Ga3Li2MnNi4 [R-3m, no. 166] / DFT-r2SCAN / modulus of rigidity (G) 56 GPa / elastic modulus (E) 144 GPa
Ag15Mn2O3 [Cm, no. 8] / DFT-r2SCAN / ρ_calc 9.39 g/cm^3 / E_hull (compound itself excluded from the hull) 58 meV per atom / atomisation energy per atom 3.36 eV/atom / DOS at the Fermi level 0.25 per eV per atom
Cs3Nb4S8 [P-6, no. 174] / DFT-r2SCAN / V/N 23.8 A^3/atom
BaSc2Se6Zr [R-3, no. 148] / r²SCAN+rVV10 / formation energy from the elements -1.94 eV/atom
Br4PdTl2 [P4/mmm, no. 123] / r²SCAN+rVV10 / net spin moment 0.00 μB per atom
Hg2SbTe4Tl [R-3m, no. 166] / DFT-HSE06 / computed E_gap 0.65 eV
Ba4Bi3O12Pb [P2/m, no. 10] / DFT-r2SCAN / V/N 16.4 A^3/atom
Cs2LiLaAs2 [Ibam] / DFT-HSE06 / computed direct gap Eg^dir 1.74 eV
Ge4O9Rb2 [C2/m, no. 12] / DFT-r2SCAN / ρ_calc 4.59 g/cm^3 / atomisation energy per atom 4.62 eV/atom
B2K2O13S3 [P1, no. 1] / DFT-r2SCAN / V/N 14.6 A^3/atom
Mn3AlC [Pm-3m] / DFT-r2SCAN / modulus of rigidity (G) 78 GPa / elastic modulus (E) 192 GPa
B3BeLiN4 [R3m, no. 160] / r²SCANh / computed direct gap Eg^dir 5.07 eV / ρ_calc 2.19 g/cm^3
AsCsS2 [P21/c, no. 14] / DFT-r2SCAN / net spin moment 0.00 μB per atom
GeNi3P2 [Cmc21, no. 36] / DFT-r2SCAN / formation energy from the elements -0.39 eV/atom
Ti3As2Te2 [R-3m] / rev-vdW-DF2 / V/N 21.2 A^3/atom
CaNiP2Rh [I4/mmm, no. 139] / DFT-r2SCAN / V/N 15.0 A^3/atom